DFT results

According to MACE-MPA-0 (machine-learned potential), CaAgInSe3 (No. 8) has a ΔH_f of -0.85 eV per atom.

According to DFT-r2SCAN, TaVNbRu (No. 99) has a ΔH_f of -0.24 eV per atom.

At the LAK level, Cs3Nb2BiO9 (No. 164) (remark: doubtful: it includes the strain energy of another functional's geometry) shows a ΔH_f of -2.00 eV per atom.

According to DFT-r2SCAN, Au2AsPO8 (No. 5) has a ΔH_f of -1.12 eV per atom.